[r2SCAN+rVV10] a (111) superlattice of perovskite BaTiO3 and CaTiO3, 3 and 1 cation planes in turn, stress-free, space group P1 (remark: not checked against measurements): average Ba–ligand bond length = 2.812 Å, minimum bond length around Ba = 2.726 Å, effective CN of Ba atoms = 11.8, largest barium shift from the ideal position = 0.14 Å, average Ca–ligand bond length = 2.585 Å, minimum bond length around Ca = 2.454 Å
[r2SCAN+rVV10] perovskite (BaTiO3)_8 containing 1 substitutional Pb at Ba positions, relaxed to zero stress, R3m symmetry (remark: not checked against measurements): average Ba–ligand bond length = 2.825 Å, minimum bond length around Ba = 2.747 Å, effective CN of Ba atoms = 11.9, largest barium shift from the ideal position = 0.12 Å, average Pb–ligand bond length = 2.759 Å, minimum bond length around Pb = 2.583 Å
[r2SCAN+rVV10] perovskite BaTiO3 with 1 Al substituting for Ti and 1 H interstitial per 8 formula units, space group P1, fully optimized lattice, most stable atomic arrangement found (remark: not checked against measurements): average Ba–ligand bond length = 2.824 Å, minimum bond length around Ba = 2.708 Å, effective CN of Ba atoms = 11.8, largest barium shift from the ideal position = 0.15 Å, average Ti–ligand bond length = 1.955 Å, minimum bond length around Ti = 1.833 Å